Computed values

amorphous multicomponent oxide with In, Ga and Zn cations in a mole ratio of 1:4:1, Ga atom (bonded to 5 O; 3.90 Å from the defect) at interstitial H (charge -1; as H on metal; nearest metals Ga at 1.6 Å, Ga at 1.6 Å, Ga at 2.5 Å, Ga at 3.1 Å and Ga at 3.3 Å) | HSE06 on r2SCAN geometries (remark: such values missed their lab check; a learned potential made the glass; usually not the lowest form at this charge; includes a lasting rearrangement of the glass) | C_Q(⁷¹Ga): 6.1 MHz
amorphous In-Ga-O with In:Ga = 1:5, Ga atom (bonded to 5 O; to 4 O without the defect; 2.29 Å from the defect) at interstitial H (charge -1; as a hydroxyl; nearest metals Ga at 2.3 Å, Ga at 2.7 Å, Ga at 2.7 Å, Ga at 2.7 Å and In at 2.8 Å) | r2SCAN meta-GGA (remark: such values missed their lab check; a learned potential made the glass; metals trap two of the electrons, and in HSE06 such forms are almost never as stable as charge +1; includes a lasting rearrangement of the glass) | C_Q(⁷¹Ga): 9.4 MHz | quadrupole asymmetry parameter η: 0.75
amorphous Ga-Zn oxide (Ga:Zn = 2:1), Ga atom (bonded to 4 O at 1.82 to 1.96 Å), defect-free, quenched sample 3 | r2SCAN with semicore states (remark: such values missed their lab check; a learned potential made the glass) | C_Q(⁷¹Ga): 19.8 MHz
amorphous In-Ga oxide (In:Ga = 1:2), Ga atom (bonded to 5 O at 1.87 to 2.22 Å), defect-free, quenched sample 3 | LAK on r2SCAN geometries (remark: such values missed their lab check; a learned potential made the glass) | C_Q(⁷¹Ga): -18.2 MHz
amorphous Ga2O3, Ga atom (bonded to 4 O at 1.84 to 1.89 Å), defect-free, quenched sample 8 | LAK on r2SCAN geometries (remark: such values missed their lab check; a learned potential made the glass) | C_Q(⁷¹Ga): 9.8 MHz
InGaZnO₄ quenched into the amorphous state at 3 K ps⁻¹, Ga atom (bonded to 4 O; 3.65 Å from the defect) at interstitial H (charge -1; as a hydroxyl; nearest metals Ga at 2.3 Å, Zn at 2.4 Å, Zn at 2.5 Å, Zn at 2.6 Å and In at 2.6 Å) | HSE06 on r2SCAN geometries (remark: such values missed their lab check; a learned potential made the glass; it may ionize in a larger cell; metals trap two of the electrons, and in HSE06 such forms are almost never as stable as charge +1) | C_Q(⁷¹Ga): 11.3 MHz
amorphous Ga-Zn-O with Ga:Zn = 5:1, Ga atom (bonded to 5 O at 1.86 to 2.06 Å), defect-free, quenched sample 5 | r2SCAN with semicore states (remark: such values missed their lab check; a learned potential made the glass) | C_Q(⁷¹Ga): -8.4 MHz
amorphous In-Ga oxide (In:Ga = 2:1), Ga atom (bonded to 4 O at 1.82 to 1.94 Å) (the lower in coupling of 2 such), defect-free, quenched sample 5 | LAK on r2SCAN geometries (remark: such values missed their lab check; a learned potential made the glass) | C_Q(⁷¹Ga): 14.1 MHz
amorphous multicomponent oxide with In, Ga and Zn cations in a mole ratio of 2:3:1, Ga atom (bonded to 4 O; 3.24 Å from the defect) at an O vacancy (charge +2; the missing O was bonded to 1 In and 2 Ga; nearest metals Ga at 1.9 Å, Ga at 2.3 Å, In at 2.5 Å, In at 3.0 Å and Ga at 3.2 Å) | r2SCAN meta-GGA (remark: such values missed their lab check; a learned potential made the glass) | C_Q(⁷¹Ga): 23.7 MHz | quadrupole asymmetry parameter η: 0.45